Simulation summary

[r2SCAN+rVV10] α-quartz SiO2(10-10) with 7.6 vicinal silanols per nm², surface O atom (bonded to 2 Si; 2.6 Å below the surface's top heavy atom; one of 10 alike): shortest O–Si bond = 1.61 Å, maximum bond distance r_max(O–Si) = 1.62 Å
[LAK on r2SCAN geometries] low-density amorphous structure of InGaZnO4 at 5.24 grams per cubic centimetre, In atom (bonded to 5 O; 3.47 Å from the defect) at an O vacancy holding two H (charge 0; as two H on metals; the missing O was bonded to 2 In and 1 Ga; nearest metals Ga at 1.8 Å, In at 2.3 Å, In at 2.4 Å, Ga at 3.2 Å and Ga at 3.4 Å) (remark: such values missed their lab check, which had only other elements; a learned potential made the glass): ¹¹⁵In quadrupolar coupling constant C_Q = 185 MHz
[B2GP-PLYP-D3(BJ)//ωB97X-D3(BJ)] gas-phase dissociative ionization e⁻ + Nb(OMe) → Nb⁺ + OCH3 + 2 e⁻ (remark: not checked against measurements; an atom's spin-orbit lowering may be too small): reaction threshold energy from thermochemistry at 0 K = 10.98 eV
[rev-vdW-DF2] O2 adsorbed on Ru(0001) precovered with 0.6 cymene per nm², 1.59 nm² cell, cymene: p-cymene (remark: an adsorbed state may be short-lived): d_min(O–Ru), adsorbate O to surface Ru = 1.96 Å, intra-adsorbate O–O bond length = 1.43 Å